| compound | case | functional | remark | energy change from the bare film (per pair of charges put on the faces, taking up HF and giving off H2O, negative if favorable) [eV] |
|---|---|---|---|---|
| a free-standing (001) film of 6 cation layers cut from polar orthorhombic (Pca21) Hf0.5Zr0.5O2 | polar axis c, Hf and Zr in alternate planes, 1×2 cell, with 3 × (F⁻ added on the positive face and O replaced by F on the negative face) per 53 Å² cell | LDA on r2SCAN+rVV10 geometries | not checked against measurements; includes the effect of the field from its faces' net charge; it may have no barrier to the lower form; rough, as the bare film leaves this phase; only metastable | -2.491 |